Calculations on LiCaAl₄ in F4̄3m with r²SCAN yield a redness minus yellowness (a* − b*) of 13.
With r²SCAN, we obtain for NaCaAl₄ in F4̄3m a redness minus yellowness (a* − b*) of 4.
Calculations on LiMg₂Pt₂P₂ in P4̄m2 with r²SCAN yield a redness minus yellowness (a* − b*) of -10.
With r²SCAN, we obtain for cubic perovskite strontium molybdenum trioxide a redness minus yellowness (a* − b*) of -65.
Calculations on Na₂PdSn₂ in I4₁/amd with r²SCAN yield a redness minus yellowness (a* − b*) of 2.
Calculations on Mg₂Pt₂Sn in P3m1 with r²SCAN yield a redness minus yellowness (a* − b*) of -1.
Calculations on Mg₂Pd₂Sn in R3̄m (wavelength: 633, thickness: 10) with PBEsol yield a redness minus yellowness (a* − b*) of 7.
With r²SCAN, we obtain for SrIrB in P-6m2 a redness minus yellowness (a* − b*) of 0.00.
With r²SCAN, we obtain for CuCoS4 in P21/c a redness minus yellowness (a* − b*) of 5.
Calculations on Mo3Ir4Sn8 in P-3m1 with r²SCAN yield a redness minus yellowness (a* − b*) of 1.
Calculations on Na₂Au₂Sn in R3̄m (wavelength: 633, thickness: 10) with PBEsol yield a redness minus yellowness (a* − b*) of -14.
With r²SCAN, we obtain for NaAuSb in F-43m a redness minus yellowness (a* − b*) of 5.
Calculations on BaAu₂Ga₂ in I4/mmm with r²SCAN yield a redness minus yellowness (a* − b*) of 0.00.
With r²SCAN, we obtain for Nb₄Mo₁₁ in I4/m a redness minus yellowness (a* − b*) of 2.
Calculations on Chevrel-type CdMo₆Se₈ with r²SCAN yield a redness minus yellowness (a* − b*) of -7.
Calculations on NaB₂P₂ in Pmm2 (wavelength: 633, thickness: 10) with PBEsol yield a redness minus yellowness (a* − b*) of 29.
With PBEsol, we obtain for Li₂Au₂Sn in R3̄m (wavelength: 633, thickness: 10) a redness minus yellowness (a* − b*) of -8.